{"formula": "SnHg2SiP4", "sg": "I-4, tetragonal", "case": "Te(P) defect, site fraction 1/16", "xc": "r2SCAN+SOC", "remark": "doubtful: it includes the strain energy of another functional's geometry", "ΔE_sub [eV]": 1.02}
{"formula": "InSiTe3", "sg": "P-31m, trigonal", "case": "2D sheet, 3-layer slab", "xc": "r2SCAN+D3(BJ)", "electron affinity χ [eV]": 4.57}
{"formula": "Al16Rh15Co", "sg": "Fm-3m, cubic", "xc": "HISS", "near-Fermi-level density of states (DOS, window half-width ≈ 0.4 eV) [states/eV per atom]": 0.180}
{"formula": "SnPd6La2Ge", "sg": "C2/m, monoclinic", "xc": "DFT (PBEsol)", "atomic volume [Å³ per atom]": 20.2}